[r²SCAN+rVV10] coincidence interface of Al3Sc(111) with N-terminated TiN(111), 1:4 lattice match, 0° rotation, strains of -3.4% and -3.4% in TiN (remark: the same calculation in r2SCAN missed its lab check; an idealized interface; the partner is strained, as a thick film wouldn't be; the parted face is only metastable): work of adhesion = 5.27 J/m²
[B2GP-PLYP-D3(BJ)//ωB97X-D3(BJ)] AsCl⁻ formation by electron attachment to gas-phase AsCl2 with loss of a neutral chlorine atom (remark: not checked against measurements): thermochemical threshold energy at 0 K = 1.86 eV
[PBE0-D3(BJ)//ωB97X-D3(BJ)] the gas-phase dissociative electron attachment e⁻ + TiCl2(OtBu) → TiCl(OtBu)⁻ + Cl (remark: not checked against measurements): thermochemical threshold energy at 0 K = 4.03 eV
[ωB97X-D3(BJ)] gaseous GaH3(OH2)⁻, doublet, in loosely held pieces, anion of: aquatrihydridogallium: shortest Ga-H distance = 1.611 Å, Ga-O distance = 3.519 Å
[PBEsol on HSE06 geometries] sinoite (disilicon dinitride oxide), Zn at the Si position, charge 0, spin 1, about C1 symmetry, nucleus: N with 2 Si at 1.66 to 1.67 Å and 1 Zn at 1.92 Å, 3.03 Å from the atom with the most spin: isotropic ¹⁴N hyperfine coupling a = 7.95 MHz, axial ¹⁴N hyperfine coupling b (A∥ = a + 2b) = 2.33 MHz, quadrupole coupling eQVzz/h of ¹⁴N = -1.67 MHz, net spin on the atom (in its Voronoi cell) = 0.127 electrons
[HSE06 on r²SCAN geometries] InGaZnO4 quenched into the amorphous state at 3 K ps⁻¹, O atom (bonded to 2 In and 2 Zn; 3.08 Å from the defect) at an O vacancy holding one H (charge -1; as H on metal; the missing O was bonded to 2 Ga and 2 Zn; nearest metals Zn at 1.3 Å, Zn at 1.6 Å, Ga at 2.3 Å, In at 2.8 Å and Ga at 3.2 Å) (remark: such values missed their lab check; a learned potential made the glass; it may ionize in a larger cell; metals trap two of the electrons, and in HSE06 such forms are almost never as stable as charge +1; the sign means little, as η is near 1): quadrupole coupling C_Q of ¹⁷O = -2.75 MHz
[r2SCAN] zincite (zinc(II) oxide), P interstitial (remark: the guest may have taken a host atom's site): distance from the P atom to its nearest neighbour, O (charge +5) = 1.55 Å, distance from the P atom to its nearest neighbour, O (charge +4) = 1.54 Å
[transition-state theory on HSE06-D3(BJ)//r²SCAN+rVV10] a-Si3N4 with 4.3 NH2/nm² and 4.3 NH/nm², tricarbonyl(1,3-cyclohexadiene)ruthenium adsorbed on a full inhibitor layer of acetic acid (bound by AcOH + NH2* → C2H3O2* + NH3; 4.3 per nm²), 1.16 nm² periodic slab model (remark: not checked against measurements; one patch of a glass that a learned potential made; the slab has a lower form; with estimated vibrations): log10 of the rate constant of molecular desorption in s⁻¹ (250 °C) = 11.9, log10 of the rate constant of molecular desorption in s⁻¹ (350 °C) = 12.9
[ωB97M-V//r²SCAN+rVV10] SiOCH model surface of methylated a-SiO2 (2.8 Si-CH3/nm², 1.4 OH/nm²), reaction O-H* + SiMe2(nOct)(NMe2) → O-SiMe2(nOct)* + HNMe2 (SiMe2(nOct)(NMe2) = (dimethylamino)dimethyl(octyl)silane), 2.90 nm² periodic slab model (remark: not checked against measurements; one patch of a glass that a learned potential made; the slab may have a lower form): reaction energy (from the separated reactants to the adsorbed products) = -1.67 eV, reaction energy (from the separated reactants to the separated products) = -1.27 eV, desorption energy of the gaseous product = 0.40 eV
[ωB97X-D3(BJ)] exchange reaction CuCl(g) + AlI3(g) → CuI(g) + AlClI2(g): Cu-Cl distance (reacting bond in the first reactant) = 2.08 Å, Cu-Cl Mayer bond order (reacting bond in the first reactant) = 0.94, Hirshfeld charge on the Cu in the first reactant = 0.42 e, Al-I distance (reacting bond in the second reactant) = 2.43 Å, Al-I Mayer bond order (reacting bond in the second reactant) = 1.29, Hirshfeld charge on the Al in the second reactant = 0.35 e
[scalar-relativistic PBE0] Mg–Al pair (neutral atoms, isolated), b = 0 trajectory on the lowest electronic state found, as a function of relative translational energy (remark: not checked against measurements): distance of closest approach (at 1 eV) = 2.131 Å, distance of closest approach (at 3 eV) = 1.878 Å, distance of closest approach (at 10 eV) = 1.479 Å, distance of closest approach (at 30 eV) = 1.102 Å, distance of closest approach (at 100 eV) = 0.801 Å, distance of closest approach (at 300 eV) = 0.587 Å
[rev-vdW-DF2] the reaction (MeCp)* → cyclo[C(CH2)CHCHCHCH]* + H* on Ru(0001) (remark: this method missed its lab check): activation barrier from the adsorbed reactant = 0.21 eV
[r2SCAN] Si on the Ti site at the (113) twin boundary in C54 TiSi2, one antisite atom per 0.72 nm², with a the shortest axis and c the longest (remark: not checked against measurements; the fracture surfaces are metastable): Rice-Wang change in the work of separation per antisite atom (negative if embrittling) (antisite atom at its most stable site on either fracture surface) = -1.73 eV, change in the work of separation per area (antisite atom at its most stable site on either fracture surface) = -0.39 J/m², free-surface segregation energy from a substitutional site in bulk TiSi2 (negative if bound) (antisite atom at its most stable site on either fracture surface) = -4.08 eV
[r²SCAN+rVV10] Ge(100)-(2×1), with one H on each dimer atom, BCl3 adsorbed, 1.28 nm² cell: change in the cell's dipole moment on adsorption (positive if its positive end points outward) = -0.43 e Å, zero-point correction to the adsorption energy = 0.01 eV, harmonic entropy of adsorption (250 °C, 1 bar) = -156 J/(mol K)
[ωB97M-V without VV10//ωB97X-D3(BJ)] gaseous GaEt3, name: triethylgallium (TEGa) (remark: not checked against measurements): mean static electronic polarizability = 15.6 Å³
[transition-state theory on r²SCAN+rVV10] wurtzite CoO(0001) with 5.7 bridging OH per nm² (a model of cobalt's native oxide), reaction O-H* + Ru(EtCp)2 → O-Ru(EtCp)* + EtCpH (Ru(EtCp)2 = bis(ethylcyclopentadienyl)ruthenium), 1.40 nm² cell, gas at 10 Pa (remark: this method missed its lab check on sticking probabilities): log10 of the net rate per site in s⁻¹, ignoring competing reactions (150 °C) = -9.9, log10 of the net rate per site in s⁻¹, ignoring competing reactions (250 °C) = -8.2, log10 of the net rate per site in s⁻¹, ignoring competing reactions (350 °C) = -7.0, log10 of the net rate per site in s⁻¹, ignoring competing reactions (450 °C) = -6.2
[scalar-relativistic r²SCAN] P–La pair (neutral atoms, isolated), lowest of the calculated electronic states: energy of the next electron configuration found above the lowest (0.3 Å apart) = 0.18 eV, energy of the next electron configuration found above the lowest (0.4 Å apart) = 0.98 eV, energy of the next electron configuration found above the lowest (0.9 Å apart) = 0.77 eV, energy of the next electron configuration found above the lowest (1 Å apart) = 0.70 eV, energy of the next electron configuration found above the lowest (1.1 Å apart) = 0.61 eV, energy of the next electron configuration found above the lowest (1.2 Å apart) = 0.40 eV
[RPBE//rev-vdW-DF2] CH3C(C)CH2 adsorbed on the Ir (111) facet (remark: the same calculation in rev-vdW-DF2 missed its lab check): formation energy (against CH4(g) and H2(g)) = 4.11 eV
[HSE06 (partly with r²SCAN force constants) + T-matrix and Boltzmann transport] 3C-silicon carbide in F-43m, Au at the Si position, charge state 0, 3 unpaired spins, defect concentration 1e20 cm⁻³ (remark: the same calculation in r2SCAN missed its lab check; leaves out scattering by the defect's spin or reorientation; from a small supercell, whose images affect the defect strongly): lattice thermal conductivity at 300 K (with only the defect's mass change) = 177 W/(m K), lattice thermal conductivity at 300 K (with only the defect's force-constant change) = 320 W/(m K)
[r2SCAN] interstitial Al in amorphous HfSiO4, q = +3, ensemble mean over amorphous models, lowest-energy site in each (remark: a learned potential made the glass): Bader charge of Al = 2.59 e, net spin moment = 0 μB
[transition-state theory on optB88-vdW//r²SCAN+rVV10] amorphous MoO3 with 4.1 OH per nm² (a model of molybdenum's native oxide), reaction O-H* + Hf(NMe2)4 → O-Hf(NMe2)3* + HNMe2 (Hf(NMe2)4 = tetrakis(dimethylamido)hafnium) at a full inhibitor layer of aniline (bound by aniline + OH* → C6H6N* + H2O; 2.7 per nm²), less one molecule per cell,, 1.46 nm² cell, gas at 10 Pa (remark: not checked against measurements; one patch of a glass that a learned potential made; with estimated vibrations): Arrhenius activation energy of desorption of the gaseous product (250 °C) = 0.80 eV, log10 of the rate constant of desorption of the gaseous product in s⁻¹ (250 °C) = 11.0
[RPBE + defect scattering theory] ruthenium aluminide (RuAl) in Pm-3m, Ti at the Al position (remark: not checked against measurements): residual resistivity in the dilute limit = 3.02 μΩ cm per at.%
[ωB97M-V//ωB97X-D3(BJ)] gas-phase dissociation PhPO3H2⁻ → Ph + PO(OH)2⁻, parent molecule: phenylphosphonic acid (remark: not checked against measurements; the ion is at best metastable): dissociation energy at 0 K = 1.87 eV
[ωB97M-V/SMD//B3LYP-D4] first transition state in the aqueous cleavage of the Ge-O bond of Ge(OH)3-OSiH3 (a cluster model of SiGe's oxide) by HF2⁻ with NH4⁺, 3 further explicit waters, etchant at 1 mol/L, its parts already together, associative path; at this point: Ge-F forms: Ge-O Wiberg bond order (bond to the leaving group) = 0.67, intrinsic atomic orbital charge on the central Ge = 1.76 e, intrinsic atomic orbital charge on the leaving O = -0.98 e, Ge-F Wiberg bond order (forming bond) = 0.14